formula; theory; result
Σ13 coincidence site lattice boundary on the (510) plane in molybdenum; r2SCAN meta-GGA; "grain boundary energy 1.95 J/m²; excess volume 0.236 Å; specific resistance 0.5757 fΩ m²"
(10-13) grain boundary of ruthenium; r2SCAN (VASP, on a learned potential's structure, coarse mesh); grain boundary energy 0.89 J/m²
a Σ5(210) grain boundary in Ir; PET-MAD (a learned potential); "grain boundary energy 1.40 J/m²; excess volume 0.376 Å"
Rh Σ17(410) grain boundary; PET-MAD (a learned potential); "grain boundary energy 1.52 J/m²; excess volume 0.306 Å"
second structural variant of the Σ17(530) grain boundary in copper; PET-MAD (a learned potential); "grain boundary energy 1.28 J/m²; excess volume 0.368 Å"